r2SCAN+rVV10 predicts that trigonal LiNaSiB3 in P-3m1, No. 164 has a volume of 14 Å^3/atom.
r2SCAN gives tetragonal Fe4SiSb2 in I4/mcm, No. 140 a volume of 15 Å^3/atom.
LDA gives tetragonal AlGaTiGe in P4/nmm, No. 129 a volume of 15 Å^3/atom.
r2SCAN gives CaMg(O2)2 in C2 a volume of 11 Å^3/atom.
r2SCAN predicts that rhombohedral AlLaF6 in R-3m, No. 166 has a volume of 12 Å^3/atom.
r2SCAN+rVV10 predicts that tetragonal In7BAs8S32 in P-4, No. 81 has a volume of 25 Å^3/atom.
revTPSS predicts that monoclinic Ni2Sb in C2/m, No. 12 has a volume of 15 Å^3/atom.
r2SCAN predicts that triclinic Zn14CdMnGe16As24P8 in P1, No. 1 has a volume of 22 Å^3/atom.
r2SCAN gives orthorhombic NiNbSi in Pnma, No. 62 a volume of 13 Å^3/atom.
r2SCAN predicts that Sc3O4 in Cmcm has a volume of 11 Å^3/atom.
r2SCAN predicts that monoclinic Hg2W8V4Ti in P2_1/m, No. 11 has a volume of 16 Å^3/atom.
r2SCAN gives tetragonal LaK2Sb3O10 in I4_1/amd, No. 141 a volume of 14 Å^3/atom.